Relaxed structures from a DFT study of these cases:
- C on O's site with added H near the interface of amorphous SiO2 on amorphous InGaZnO4
- C on O's site near the interface of amorphous SiO2 on amorphous InGaZnO4

They can include metastable forms and reference structures, such as a clean host or a free molecule. Learned potentials proposed many of the starting structures, and made any amorphous part.

A periodic cell (CGa20HIn20O149Si35Zn20, net moment 1 μB), relaxed in HSE06:
246
Lattice="11 0 0 0 11 0 0 0 26.3236" pbc="T T T"
O 4.77 10.324 0.007
Si 9.328 10.086 0.075
O 7.636 9.973 0.154
O 9.765 0.557 0.397
O 6.72 1.9 0.409
O 1.562 7.498 0.529
Zn 8.843 2.15 0.596
O 4.649 3.766 0.564
Zn 0.448 5.809 0.589
Ga 6.284 0.158 0.713
O 2.168 2.499 0.72
O 2.148 10.458 0.811
In 5.405 5.804 0.935
O 9.544 6.048 1.003
O 6.671 7.453 1.118
O 10.009 9.047 1.143
In 8.644 7.608 1.883
Ga 0.932 8.725 1.923
Zn 2.992 3.88 1.978
In 1.906 1.009 2.198
O 9.044 3.226 2.175
O 1.055 4.735 2.181
O 6.051 10.775 2.469
O 4.312 5.41 2.675
Zn 4.614 9.39 2.74
O 2.712 8.47 2.848
Ga 10.687 3.612 2.85
O 10.959 7.496 3.088
O 0.746 10.261 3.116
O 5.985 2.835 3.179
O 0.432 2.006 3.296
O 3.51 10.94 3.345
O 3.12 2.534 3.432
Zn 7.852 2.506 3.476
O 8.171 8.57 3.642
Ga 5.543 4.503 3.795
Zn 3.654 6.993 3.755
O 7.005 5.607 3.903
Zn 0.789 5.911 3.9
Zn 7.408 10.312 3.856
In 5.033 1.202 4.01
O 8.552 0.848 4.242
Ga 2.234 9.862 4.163
O 5.135 8.208 4.262
O 10.355 4.532 4.471
In 10.635 0.629 4.65
Zn 6.837 7.401 4.834
In 9.947 8.181 4.785
O 2.405 6.143 4.939
Ga 2.558 2.214 5.167
O 6.145 10.882 5.256
O 1.741 0.568 5.384
In 8.408 4.955 5.358
O 4.748 4.577 5.452
O 7.295 3.169 5.57
O 2.629 9.023 5.713
O 10.571 9.851 5.72
O 8.571 6.972 5.799
O 4.256 1.893 5.895
Zn 5.05 9.312 5.976
O 0.184 7.032 6.107
O 1.864 3.57 6.239
O 10.114 1.865 6.308
Zn 10.873 3.66 6.309
Ga 3.143 4.986 6.289
In 7.944 1.274 6.36
Ga 1.889 7.536 6.518
Ga 5.638 3.522 6.731
O 6.221 7.955 6.96
O 9.471 4.793 7.218
In 1.984 10.499 7.246
O 3.017 6.401 7.438
O 8.177 10.516 7.423
Ga 10.023 6.615 7.517
Ga 4.496 0.982 7.632
O 6.128 1.835 7.593
O 6.584 4.91 7.647
Zn 10.041 9.841 7.598
O 4.244 10.161 7.562
O 3.981 3.894 7.904
Ga 7.529 8.855 7.871
O 2.737 1.271 8.156
O 9.221 8.128 8.235
O 1.594 8.636 8.19
Zn 10.357 1.678 8.364
O 8.475 2.244 8.436
Zn 5.712 6.636 8.39
O 0.311 10.999 8.448
Ga 2.387 3.022 8.465
Ga 7.942 4.041 8.591
O 0.562 3.27 8.735
O 0.407 6.159 8.766
Ga 6.799 1.484 9.391
In 2.307 6.971 9.393
O 4.346 7.654 9.517
Ga 10.784 4.692 9.646
O 6.84 9.129 9.572
O 5.011 0.735 9.672
In 4.755 9.637 9.686
Zn 4.804 4.079 9.834
O 8.964 5.04 9.758
O 6.605 3.308 9.912
Zn 0.935 9.628 9.976
O 3.088 3.021 10.267
O 6.31 6.172 10.388
O 3.483 5.556 10.584
O 7.643 0.675 10.815
O 2.884 10.122 10.762
O 10.315 10.293 10.838
In 8.365 9.608 10.889
In 3.18 1.122 11.021
Ga 8.003 5.942 11.138
O 1.414 7.982 11.104
O 9.815 2.419 11.301
Ga 4.792 6.747 11.29
O 0.437 4.965 11.359
Zn 2.284 4.296 11.509
O 9.007 7.453 11.558
Ga 10.608 0.851 11.798
In 7.772 2.582 11.788
O 1.31 1.501 11.987
O 4.76 8.476 12.1
O 5.737 2.466 12.354
In 0.148 6.915 12.362
C 7.901 4.625 12.537
Zn 10.165 3.928 12.561
In 2.711 8.892 12.719
O 7.526 9.499 12.816
O 3.604 1.194 13.127
O 4.591 5.739 13.071
O 9.969 0.024 13.397
O 2.495 4.16 13.436
O 2.203 6.842 13.405
Si 5.13 1.541 13.512
Zn 8.498 7.897 13.489
Ga 5.757 9.179 13.568
Zn 7.932 0.162 13.74
O 10.21 5.584 13.713
O 10.373 8.362 13.716
O 5.91 0.156 13.779
In 6.198 4.463 13.79
O 1.387 10.053 13.793
In 1.812 2.119 13.941
Si 3.147 5.606 13.88
O 8.211 2.01 14.085
O 10.796 2.747 14.077
Si 10.841 9.848 14.148
O 6.739 7.77 14.456
O 4.107 9.188 14.564
O 5.21 2.695 14.71
Si 9.462 2.528 14.981
Si 9.764 5.443 15.256
H 4.714 2.833 15.536
O 3.436 5.581 15.478
O 9.079 4.005 15.551
O 6.293 5.361 15.599
O 8.674 6.607 15.591
Si 7.037 6.748 15.708
O 10.346 10.006 15.704
O 2.328 1.986 15.873
Si 4.053 9.648 16.126
O 9.79 1.535 16.215
O 0.082 5.603 16.16
O 5.373 10.552 16.366
O 7.904 10.79 16.525
O 2.75 10.484 16.562
Si 9.518 0.003 16.658
O 4.424 3.654 17.016
Si 3.63 5.078 16.998
Si 2.488 0.998 17.108
O 6.654 7.452 17.106
O 4.186 8.401 17.133
Si 6.517 0.15 17.304
O 6.273 1.751 17.446
O 2.147 4.895 17.642
Si 0.629 5.463 17.654
Si 5.251 7.472 17.91
Si 4.945 2.491 18.024
O 4.506 6.042 17.963
O 1.215 1.026 18.093
O 3.751 1.413 18.068
O 9.947 10.749 18.185
O 0.619 6.957 18.281
O 10.644 4.513 18.521
O 6.473 10.51 18.785
Si 10.944 0.72 19.014
O 10.08 2.05 19.318
O 5.328 3.124 19.45
O 5.696 8.053 19.365
O 2.613 8.066 19.644
Si 1.156 7.365 19.732
Si 10.356 3.557 19.788
Si 5.85 9.576 19.939
O 0.403 0.033 20.389
O 4.327 9.948 20.363
O 3.109 4.032 20.476
O 0.164 8.408 20.465
O 1.298 6.021 20.604
O 0.657 3.497 20.733
Si 4.684 3.867 20.718
O 9.113 4.097 20.693
O 5.264 5.366 20.904
Si 3.327 8.803 20.902
Si 1.756 4.579 21.136
Si 0.619 9.73 21.299
O 6.71 9.745 21.281
O 2.167 9.546 21.74
O 4.051 7.655 21.794
O 4.95 3 22.045
Si 5.019 6.406 22.116
Si 8.815 3.962 22.278
O 7.527 3.033 22.53
O 6.48 6.96 22.459
O 10.787 9.869 22.649
O 1.915 4.737 22.723
O 8.905 8.047 22.831
Si 6.738 10.356 22.797
O 6.063 0.825 22.869
Si 6.106 2.42 23.008
O 10.142 3.417 23.013
O 8.544 5.415 22.987
O 8.313 10.609 23.105
Si 7.874 6.881 23.224
O 4.375 5.556 23.36
Si 9.429 9.488 23.389
Si 2.922 5.063 23.925
O 6.081 9.361 23.856
O 5.783 2.876 24.527
Si 10.56 3.454 24.581
O 0.731 2.372 24.825
O 2.969 3.693 24.795
O 2.374 6.348 24.755
O 7.619 6.922 24.83
O 9.72 9.436 24.965
O 2.976 0.925 25.098
O 2.838 9.089 25.079
O 10.887 4.945 25.169
O 9.132 3.189 25.335
Si 2.24 2.366 25.429
In 6.201 8.447 25.642
In 8.704 5.271 25.665
Si 2.763 7.588 25.726
Si 3.167 10.488 25.882
Si 5.949 3.217 26.098
O 4.315 7.29 26.202
O 6.871 4.559 26.31

A periodic cell (CGa20HIn20O149Si35Zn20, charge -1), relaxed in HSE06:
246
Lattice="11 0 0 0 11 0 0 0 26.3236" pbc="T T T"
Si 9.303 10.068 0.089
O 7.615 9.966 0.165
O 9.746 0.547 0.359
O 6.71 1.897 0.383
O 4.643 3.771 0.539
O 1.548 7.501 0.516
Zn 8.839 2.145 0.589
Zn 0.443 5.804 0.59
Ga 6.269 0.161 0.704
O 2.172 2.506 0.703
O 2.151 10.474 0.791
In 5.395 5.799 0.931
O 9.538 6.052 0.989
O 6.665 7.442 1.108
O 9.985 9.049 1.172
In 8.631 7.59 1.896
Ga 0.919 8.705 1.933
Zn 2.979 3.88 1.98
In 1.904 1.011 2.186
O 9.026 3.229 2.161
O 1.042 4.733 2.178
O 6.044 10.771 2.456
O 4.3 5.402 2.666
Zn 4.613 9.379 2.742
Ga 10.669 3.611 2.844
O 2.704 8.461 2.834
O 10.947 7.478 3.092
O 0.741 10.251 3.097
O 5.971 2.838 3.154
O 0.398 1.99 3.25
O 3.51 10.929 3.324
O 3.096 2.517 3.41
Zn 7.844 2.525 3.488
O 8.162 8.567 3.643
Ga 5.541 4.503 3.791
Zn 3.639 6.987 3.756
Zn 7.407 10.312 3.848
O 7.002 5.611 3.892
Zn 0.779 5.897 3.923
In 5.031 1.196 3.99
O 8.548 0.848 4.229
Ga 2.227 9.866 4.151
O 5.128 8.193 4.255
O 10.336 4.53 4.463
In 10.631 0.628 4.636
Zn 6.829 7.397 4.839
In 9.941 8.178 4.79
O 2.401 6.141 4.941
Ga 2.559 2.208 5.165
O 6.136 10.865 5.234
O 1.736 0.557 5.346
O 4.743 4.586 5.446
In 8.397 4.963 5.375
O 7.311 3.171 5.52
O 2.611 9.008 5.69
O 10.567 9.852 5.71
O 8.56 6.976 5.795
O 4.267 1.897 5.854
Zn 5.049 9.301 5.965
O 0.176 7.023 6.106
O 1.841 3.584 6.172
O 10.119 1.866 6.294
Zn 10.872 3.664 6.314
Ga 3.13 4.971 6.302
In 7.955 1.282 6.351
Ga 1.883 7.533 6.523
Ga 5.632 3.526 6.719
O 6.223 7.957 6.968
O 9.474 4.8 7.232
In 1.987 10.491 7.227
O 2.992 6.39 7.447
O 8.188 10.516 7.406
O 6.143 1.85 7.53
Ga 10.029 6.617 7.531
O 4.225 10.145 7.523
Ga 4.512 0.967 7.602
O 6.602 4.911 7.611
Zn 10.056 9.833 7.599
O 3.958 3.888 7.884
Ga 7.531 8.864 7.877
O 2.736 1.286 8.034
O 9.222 8.133 8.228
O 1.585 8.636 8.176
Zn 10.364 1.672 8.355
O 8.482 2.244 8.416
Zn 5.719 6.648 8.41
O 0.321 10.999 8.44
Ga 2.397 2.982 8.523
Ga 7.933 4.035 8.598
O 0.567 3.265 8.738
O 0.383 6.16 8.788
Ga 6.798 1.492 9.362
In 2.287 6.984 9.406
O 5.045 0.712 9.543
O 4.327 7.666 9.517
O 6.856 9.151 9.578
Ga 10.772 4.681 9.66
In 4.746 9.64 9.682
Zn 4.795 4.105 9.812
O 8.947 4.971 9.819
O 6.569 3.306 9.863
Zn 0.99 9.714 10.019
O 3.126 2.989 10.274
O 6.276 6.16 10.36
O 3.476 5.553 10.57
O 7.668 0.731 10.79
O 2.932 10.209 10.8
In 8.383 9.697 10.876
O 10.346 10.364 10.858
O 1.418 8.027 11.1
In 3.423 1.177 11.223
Ga 7.919 5.828 11.205
O 0.504 4.965 11.335
Ga 4.777 6.737 11.312
O 9.778 2.447 11.43
Zn 2.338 4.261 11.53
O 9.009 7.307 11.588
In 7.647 2.598 11.829
Ga 10.666 0.902 11.877
O 1.376 1.595 12.044
O 5.406 2.002 12.067
O 4.762 8.475 12.099
In 0.129 6.914 12.34
Zn 10.495 3.812 12.607
C 7.602 4.571 12.623
In 2.723 8.922 12.749
O 7.558 9.485 12.763
O 4.515 5.774 13.085
H 8.402 4.613 13.348
O 9.974 0.005 13.42
O 3.54 0.93 13.392
O 2.138 6.87 13.41
Zn 8.484 7.874 13.443
O 2.455 4.177 13.469
Si 5.088 1.433 13.563
Ga 5.771 9.174 13.566
O 10.278 5.497 13.703
O 10.354 8.339 13.718
O 5.967 0.077 13.825
Zn 7.95 0.146 13.761
O 1.367 10.026 13.817
Si 3.082 5.644 13.902
In 5.985 4.385 13.969
O 8.25 1.995 14.109
In 1.901 2.088 14.066
O 10.857 2.673 14.16
Si 10.827 9.818 14.169
O 6.758 7.791 14.451
O 5.223 2.613 14.62
O 4.113 9.156 14.579
Si 9.49 2.499 15.02
Si 9.801 5.429 15.247
O 3.396 5.65 15.493
O 8.687 6.584 15.539
O 9.132 3.991 15.575
O 6.273 5.418 15.676
Si 7.056 6.779 15.708
O 10.335 9.975 15.728
O 2.087 2.048 16.051
Si 4.063 9.685 16.118
O 0.099 5.65 16.166
O 9.795 1.514 16.269
O 5.382 10.581 16.364
O 2.761 10.538 16.524
O 7.914 10.771 16.554
Si 9.524 10.979 16.689
O 4.411 3.737 17.039
Si 3.638 5.137 17.01
O 6.69 7.527 17.095
Si 2.483 1.009 17.177
O 4.199 8.467 17.163
Si 6.522 0.192 17.293
O 6.319 1.794 17.41
O 2.158 4.985 17.683
Si 0.631 5.504 17.662
Si 4.972 2.542 17.94
Si 5.282 7.529 17.899
O 3.803 1.435 18.038
O 4.521 6.114 17.963
O 9.971 10.721 18.213
O 1.314 0.895 18.289
O 0.567 6.994 18.307
O 10.649 4.527 18.509
O 6.466 10.572 18.79
Si 10.946 0.684 19.075
O 10.107 2.049 19.297
O 5.36 3.126 19.407
O 5.729 8.094 19.363
O 2.595 8.114 19.632
Si 1.156 7.381 19.742
Si 10.37 3.558 19.764
Si 5.863 9.618 19.931
O 4.339 9.972 20.373
O 0.269 0.026 20.507
O 3.124 3.995 20.469
O 0.169 8.39 20.529
O 1.351 6.024 20.582
O 0.663 3.507 20.719
Si 4.708 3.851 20.671
O 9.124 4.09 20.675
O 5.255 5.363 20.877
Si 3.329 8.829 20.889
Si 1.779 4.574 21.112
O 6.729 9.776 21.275
Si 0.611 9.715 21.361
O 2.18 9.579 21.74
O 4.041 7.659 21.768
O 4.987 2.992 22.009
Si 5.008 6.407 22.081
Si 8.828 3.958 22.257
O 6.471 6.959 22.428
O 7.556 3.014 22.518
O 1.917 4.739 22.704
O 8.893 8.03 22.824
O 10.835 9.794 22.753
Si 6.765 10.36 22.796
O 6.089 0.825 22.899
Si 6.125 2.424 22.993
O 10.155 3.429 23.003
O 8.533 5.407 22.964
O 8.347 10.597 23.105
Si 7.855 6.868 23.205
O 4.372 5.564 23.337
Si 9.43 9.451 23.416
O 6.111 9.352 23.846
Si 2.923 5.069 23.905
O 5.793 2.907 24.503
Si 10.562 3.458 24.573
O 2.373 6.35 24.742
O 0.732 2.376 24.815
O 2.97 3.698 24.774
O 7.593 6.899 24.811
O 9.671 9.367 24.998
O 2.978 0.932 25.075
O 2.831 9.091 25.067
O 10.885 4.949 25.163
O 9.134 3.189 25.326
Si 2.244 2.372 25.414
In 6.197 8.442 25.636
In 8.698 5.269 25.655
Si 2.755 7.591 25.717
Si 3.164 10.495 25.863
Si 5.948 3.223 26.081
O 4.306 7.293 26.198
O 6.875 4.556 26.317
O 4.768 10.326 26.301

A periodic cell (Ga20In20O150Si35Zn20), relaxed in r2SCAN:
245
Lattice="11 0 0 0 11 0 0 0 26.3236" pbc="T T T"
O 7.685 10.043 0.197
Si 9.35 10.004 0.188
O 6.749 1.88 0.32
O 9.936 0.501 0.532
O 4.573 3.661 0.545
O 1.562 7.456 0.545
Zn 8.807 2.116 0.562
O 1.958 2.431 0.625
Zn 0.477 5.723 0.591
Ga 6.272 0.169 0.692
O 2.15 10.434 0.774
In 5.349 5.784 0.904
O 9.57 6.044 0.949
O 6.596 7.489 1.17
O 9.999 8.98 1.259
In 0.852 0.829 1.538
O 9.167 3.277 2.028
Zn 2.964 3.626 1.97
In 8.589 7.452 1.986
Ga 0.999 8.562 2.034
O 1.16 4.723 2.182
O 6.12 10.794 2.446
O 4.362 5.424 2.675
Zn 4.798 9.305 2.732
Ga 10.759 3.636 2.844
O 2.831 8.512 2.81
O 6.16 2.932 3
O 0.786 10.239 3.071
O 0.509 1.996 3.189
O 0.044 7.41 3.198
Zn 8.019 2.625 3.441
O 3.391 2.556 3.516
O 8.232 8.594 3.637
Ga 5.705 4.576 3.7
Zn 3.693 6.977 3.738
Zn 7.683 10.412 3.691
O 7.223 5.625 3.795
In 5.201 1.344 3.92
O 8.818 0.923 3.981
Zn 0.874 5.84 4.032
O 4.034 10.626 4.011
Ga 2.356 9.984 4.09
O 5.245 8.094 4.261
O 10.457 4.475 4.494
In 10.783 0.605 4.667
Zn 6.955 7.426 4.822
In 9.997 8.144 4.892
O 2.527 6.116 5.02
O 6.557 0.13 5.182
Ga 2.753 2.244 5.192
O 1.818 0.661 5.39
O 7.486 3.057 5.393
O 5.005 4.609 5.409
Zn 5.271 9.669 5.524
In 8.415 4.954 5.559
O 1.976 9.044 5.576
O 8.541 6.978 5.822
O 10.091 9.949 5.798
O 4.462 1.923 5.943
O 0.246 6.917 6.161
In 8.148 1.191 6.261
O 10.247 1.838 6.307
Zn 0.062 3.612 6.28
Ga 3.457 5.057 6.34
O 2.084 3.586 6.359
Ga 1.945 7.509 6.526
Ga 5.849 3.398 6.619
O 6.368 8.577 6.924
O 4.122 10.121 7.053
O 9.744 4.712 7.239
In 2.047 10.478 7.229
O 3.432 6.673 7.354
O 6.98 4.632 7.497
Ga 4.736 0.81 7.566
O 6.323 1.844 7.605
Ga 10.411 6.403 7.725
Zn 4.747 8.054 7.723
Zn 9.918 9.617 7.734
O 4.213 4.038 7.855
O 8.3 10.787 7.896
O 1.737 8.547 8.208
Zn 10.561 1.563 8.345
Ga 6.995 9.575 8.312
O 3.069 1.253 8.384
Ga 2.635 3.095 8.431
O 0.36 10.821 8.386
O 9.512 7.802 8.502
O 8.796 2.281 8.56
Ga 8.29 4.063 8.692
O 0.938 5.879 8.745
O 0.748 3.078 8.851
O 5.795 10.942 9.035
Zn 5.541 4.733 9.248
Ga 7.241 1.431 9.27
In 2.536 7.115 9.536
O 4.489 8.244 9.624
O 6.654 6.339 9.661
Ga 0.111 4.562 9.8
O 9.321 5.205 9.762
Ga 8.35 7.071 9.854
O 6.907 3.32 10.002
O 7.375 8.854 9.951
Zn 0.917 9.706 10.05
O 3.083 3.256 10.257
O 4.05 5.843 10.413
In 4.742 10.078 10.609
In 2.692 1.384 10.9
Ga 5.447 7.057 10.928
O 2.634 10.331 10.872
O 10.469 10.71 10.902
O 7.649 0.749 10.969
O 1.406 8.025 11.154
In 8.621 9.851 11.33
O 0.828 5.047 11.443
O 9.159 7.606 11.449
Zn 2.828 4.698 11.451
O 4.653 0.977 11.595
O 9.834 2.73 11.618
In 7.795 2.637 11.877
Ga 10.598 1.09 12.162
O 4.674 8.652 12.195
O 1.307 1.742 12.361
O 6.5 6.405 12.386
In 0.001 6.95 12.363
O 5.93 2.906 12.826
Zn 10.938 3.91 12.851
In 2.531 8.879 12.874
O 7.399 9.416 13.022
Si 5.016 1.526 13.102
O 3.671 5.207 13.116
Zn 8.047 7.536 13.215
O 9.669 10.912 13.367
In 5.649 4.876 13.482
O 9.91 5.49 13.55
O 1.81 6.959 13.67
Ga 5.6 9.273 13.736
O 5.797 0.268 13.79
O 10.1 8.302 13.76
O 1.121 10.079 13.803
O 3.761 2.03 13.913
Zn 7.741 0.141 14.039
O 8.11 2.056 14.066
O 10.676 2.427 14.204
O 1.522 4.313 14.179
Si 2.504 5.588 14.209
Si 10.591 9.77 14.181
In 1.804 2.2 14.415
O 3.838 9.318 14.604
O 6.255 7.934 14.819
Si 9.31 2.525 15.054
Si 9.558 5.496 15.136
O 8.386 6.624 15.311
O 6.138 5.271 15.369
O 8.999 4.036 15.543
O 3.245 5.793 15.642
Si 6.775 6.703 15.697
O 10.188 10.063 15.745
O 10.812 5.809 16.11
Si 3.9 9.626 16.205
O 9.492 1.589 16.361
O 1.709 1.863 16.373
O 5.207 10.56 16.364
O 7.733 10.771 16.46
Si 9.345 0.024 16.717
O 2.614 10.395 16.79
O 4.17 3.682 16.996
Si 3.388 5.096 17.098
O 4.198 8.328 17.108
Si 6.357 0.182 17.27
O 6.119 1.786 17.346
O 6.55 7.025 17.267
Si 2.297 0.861 17.443
O 1.862 4.882 17.63
Si 0.381 5.546 17.593
Si 4.794 2.533 17.949
Si 5.142 7.362 17.99
O 4.233 6.021 18.139
O 3.663 1.401 18.166
O 9.757 10.756 18.247
O 0.482 7.021 18.266
O 10.374 4.6 18.448
O 1.215 0.68 18.633
O 6.398 10.545 18.76
Si 10.718 0.659 19.202
O 9.967 2.09 19.287
O 5.268 3.189 19.357
O 5.628 8.064 19.384
O 2.535 8.155 19.58
Si 10.214 3.617 19.719
Si 1.096 7.411 19.692
Si 5.804 9.598 19.927
O 4.29 10.001 20.355
O 3.044 4 20.456
O 0.095 8.409 20.478
O 0.556 3.582 20.608
O 1.319 6.072 20.555
O 10.847 0.017 20.676
Si 4.634 3.883 20.656
O 9.003 4.15 20.68
O 5.174 5.4 20.869
Si 3.244 8.881 20.852
Si 1.69 4.6 21.069
O 6.69 9.746 21.266
Si 0.478 9.71 21.375
O 2.08 9.688 21.634
O 3.947 7.709 21.76
O 4.936 2.993 21.973
Si 4.911 6.443 22.078
Si 8.747 3.964 22.262
O 7.497 2.993 22.521
O 6.379 6.96 22.478
O 1.801 4.722 22.675
O 10.84 9.636 22.836
Si 6.752 10.345 22.789
O 6.054 0.805 22.867
O 10.107 3.434 22.95
O 8.818 7.997 22.918
Si 6.058 2.407 22.971
O 8.439 5.378 23.049
O 8.34 10.571 23.111
O 4.26 5.569 23.305
Si 7.756 6.848 23.275
Si 9.402 9.412 23.476
Si 2.815 5.067 23.872
O 6.105 9.356 23.869
O 5.705 2.877 24.486
Si 10.528 3.383 24.515
O 0.695 2.27 24.683
O 2.894 3.694 24.749
O 2.272 6.347 24.722
O 7.511 6.87 24.885
O 2.983 0.913 25.054
O 2.833 9.07 25.053
O 9.697 9.404 25.058
O 10.871 4.84 25.18
Si 2.192 2.341 25.341
O 9.097 3.073 25.262
In 8.683 5.195 25.66
Si 2.727 7.565 25.699
In 6.169 8.443 25.664
Si 3.171 10.476 25.849
Si 5.893 3.183 26.064
O 4.288 7.245 26.128
O 6.814 4.528 26.297
O 4.774 10.303 26.313
